compound  case  theory  remark  depth of the thermodynamic transition level ε(+2/0) below the CBM, using the most stable site for each charge [eV]
oxygen vacancy in amorphous InGaZnO4  averaged across samples  DD-PBE0  a learned potential made the glass; not checked against measurements  0.19